First-principles data

With DFT (r2SCAN), we obtain for Hf3Sn (space group Pm-3n) a mean atomic volume of 21.6 Å³/atom.
With DFT-PBEsol, we obtain for Ag2CdSiS3Se (space group Cm) a mean atomic volume of 22.3 Å³/atom.
Calculations on BaCdIn₃ (space group I4̄m2, No. 119) (-1% uniaxial strain along [100]) with DFT-PBEsol yield a mean atomic volume of 28.2 Å³/atom.
With DFT-PBEsol, we obtain for AlNbO4 (space group F-43m) (at 2 GPa) a mean atomic volume of 23.2 Å³/atom.
Calculations on Ti₃VW₂Rh₃Ga₃ (space group Imm2, No. 44) with hybrid DFT (HSE06) (remark: not the ground state) yield a mean atomic volume of 14.7 Å³/atom.
With DFT-PBEsol, we obtain for CaSnTe2 (space group P4/mmm) a mean atomic volume of 31.3 Å³/atom.
Calculations on TiZn₂Si (space group P4/mmm, No. 123) (-2% biaxial strain in the (001) plane) with HSEsol yield a mean atomic volume of 13.4 Å³/atom.
With hybrid DFT (HSE06), we obtain for Nb₃Ru₆InGa₂ (space group Immm, No. 71) a mean atomic volume of 14.9 Å³/atom.